First-principles data

NbCoAl (space group Pnma), (010) surface, 3.9 Å film | r²SCAN | mean NN distance 2.385 Å | slab thickness between the outermost nuclei 2.414 Å | smallest interatomic separation 2.333 Å
Fr1 Sc1 Se2 (space group P6_3/mmc, hexagonal), (11-20) surface, 8.0 Å film | HSE06 | mean NN distance 2.853 Å | slab thickness between the outermost nuclei 7.578 Å | smallest interatomic separation 2.556 Å
cadmium(II) oxide (CdO) (space group I4/m, tetragonal), (101) surface, 10.4 Å film | HSE06 | mean NN distance 2.080 Å | slab thickness between the outermost nuclei 8.738 Å | smallest interatomic separation 2.020 Å
Pt3 Ti1, (100)-oriented film, about 8 Å thick, with Ni for the outermost Pt | GGA-PBEsol | mean NN distance 2.479 Å | distance between the outermost atomic planes 5.313 Å | distance from a substituent to the closest unsubstituted atom of the slab 2.445 Å